Simulation summary

| Crystal | Space group | Theory | Remark | Heat of formation [eV per atom] |
|---|---|---|---|---|
| orthorhombic Y2LiNaF8 | Cmcm | DFT-r2SCAN | - | -4.03 |
| tetragonal In5AsSb4 | I-4 | r2SCAN+D4 | - | -0.25 |
| orthorhombic Pt3Ni5Rh6 | Amm2 | DFT-r2SCAN | doubtful | -0.03 |
| orthorhombic AuScBaTe3 | Cmcm | BEEF-vdW | doubtful: it includes the strain energy of another functional's geometry | -1.09 |
| monoclinic ZrHf4S4Se6 | Cm | r2SCAN+rVV10+SOC | doubtful: it includes the strain energy of another functional's geometry | -1.68 |
| Y4Cu3AgSe8 | P3m1 | DFT-r2SCAN | - | -1.43 |
| PbZnTe2 | R3m | DFT (LDA) | doubtful: it includes the strain energy of another functional's geometry | -0.15 |
| tetragonal AlPdCaSi2 | I-4m2 | MACE-MPA-0 (machine-learned potential) | - | -0.63 |
| tetragonal Bi2PdRuHf2 | I-42d | DFT-PBEsol | - | -0.45 |
| tetragonal germanium ditelluride | P4_12_12 | PET-MAD-S 1.6+D3(BJ) (machine-learned potential) | - | 0.02 |
| MgScZr2 | Pmm2 | DFT (LDA) | doubtful: it includes the strain energy of another functional's geometry | 0.05 |
| trigonal Zn2Hg2S3Te | P3m1 | DFT-PBEsol | - | -0.37 |